{"formula": "zincblende gallium arsenide", "case": "defect pair of As-site N and an As vacancy defect (N_As–Vac_As), q = -1, point group C1", "xc": "RPBE at r2SCAN's lattice", "mean N–Ga distance over 4 neighbors of the defect N atom in a 64-site cell with one k-point [Å]": 2.085}